Computed values

With DFT-r2SCAN, we obtain for Mg$_{4}$N$_{8}$TaTi$_{3}$ (space group No. 166) a mean atomic volume of 10 Å³/atom.
With Boltzmann equation in r2SCAN, we obtain for GdLuO$_{3}$ (space group No. 161) (temperature: 300) (remark: without scattering by spins) an isotropic average of the lattice thermal conductivity tensor at 300 K (Boltzmann transport, r2SCAN meta-GGA) of 10.92 W/(m K), a κ$_{lat}$ along the lowest-conductivity axis (T = 300 K, r²SCAN) of 9.90 W/(m K) and a ratio of largest to smallest principal lattice thermal conductivity at 300 K from the phonon Boltzmann equation at the r²SCAN level of 1.16.
With DFT-r2SCAN, we obtain for TlBaVO4 (space group Pnma) a bulk elastic modulus of 53 GPa.
With DFT-r2SCAN, we obtain for H$_{3}$O$_{3}$ScY$_{2}$ (space group No. 44) a density ρ of 4.43 g/cm³, an energy relative to the most stable decomposition products of 40 meV atom⁻¹ and an E$_{coh}$ of 5.52 eV/atom.
Calculations on the (001) surface of TiPt7BeSi (space group I4mm) with DFT-r2SCAN yield an E$_{surf}$ of 1.7 J/m².
Calculations on Cs$_{4}$Ga$_{2}$SnTe$_{8}$Zn (space group No. 9) (temperature: 300) with Boltzmann equation in r2SCAN yield an orientationally averaged κ$_{lat}$ at 300 K from r2SCAN of 0.25 W/(m K), a 300 K lattice thermal conductivity (LTC) in the lowest-κ direction from r2SCAN Boltzmann transport calculations of 0.16 W/(m K), a ratio of largest to smallest principal lattice thermal conductivity at 300 K from the phonon Boltzmann equation at the r²SCAN level of 1.82, a mean phonon Γ/ω at 300 K (r2SCAN BTE) of 6.57 % and an off-diagonal share of the lattice thermal conductivity at 300 K from r2SCAN Boltzmann transport of 45.51 %.
Calculations on Al$_{2}$B$_{8}$Ba$_{4}$Cl$_{3}$NaO$_{18}$ (space group No. 102) with DFT-r2SCAN yield a lowest principal piezoelectric d coefficient (E ∥ polar axis) of -0.5 pC/N, a max. thickness-shear k² of 0.5 %, a maximum e$_{31}$,f of 0.16 C m⁻² and a (e$_{31}$,f²/ε)_max of 0.4 GPa.
With DFT-HSE06, we obtain for HfB2O5 (space group P21/c) a calculated min. direct gap of 6.44 eV, a calculated band gap in the presence of spin-orbit coupling of 6.30 eV, a density ρ of 6.87 g/cm³ and an energy relative to the most stable decomposition products of -19 meV atom⁻¹.
Calculations on Bi2As2O5S (space group P-1) with r2SCAN+D4 yield a mean atomic volume of 17 Å³/atom.
With r2SCAN, of the electrons alone, at long wavelengths, we obtain for AlCd$_{2}$NaTe$_{4}$ (space group No. 31) an optical birefringence of 0.017 and an index of refraction of 2.479.
Calculations on FeNiSi$_{2}$ (space group No. 4) (double counting: fixed, bands: r2scan, kelvin: 600, wavelength: 5000) with r2SCAN+DMFT at 600 K with a fixed double counting yield a band gap in the paramagnetic state (DMFT optics) of 0.0 eV, a 5000 nm optical reflectivity within DMFT of 60 %, an optical absorption coefficient α at λ = 5000 nm (DMFT) of 6.3 per μm, a DMFT optical conductivity integrated up to 0.5 eV, normalized to the band-structure value of 94 %, a flat-surface solar absorptivity calculated by DMFT of 52 % and a daylight transmittance of a 10 nm film of the metal from dynamical mean-field theory of 24 %.
With DFT-r2SCAN, we obtain for K2Al4SnTe8 (space group C2) a net magnetization of 0.0 μ_B/atom.